DFT results

ωB97X-D3(BJ) run on the reactant complex of the gas-phase protolysis MoH2Cp2 + HCl → MoHCp2Cl + H2, singlet finished: interatomic distance R(Mo-H) for the bond cleaved during the reaction = 1.68 Å, Mayer bond order (MBO) of the Mo–H bond cleaved during the reaction = 0.81, interatomic distance R(H-Cl) for the bond cleaved during the reaction = 1.32 Å, Mayer bond order (MBO) of the H–Cl bond cleaved during the reaction = 0.88, Mo–Cl distance (bond formed in the reaction) = 3.91 Å, molybdenum-chlorine bond order from Mayer analysis for the bond that the reaction forms = 0.04
optB88-vdW//rev-vdW-DF2 run on scission of surface-bound CC(O)CHC(C)O into surface-bound CHC(C)O and CCO on Rh(211) predosed with O to 5.6 atoms/nm², surface cell area 1.07 nm² (remark: not checked against measurements; the layer rearranges into a higher form than its reference, and a lower one may exist; the search may have missed a lower arrangement of the layer) finished: reaction energy E_rxn, non-interacting separate adsorbates = -0.22 eV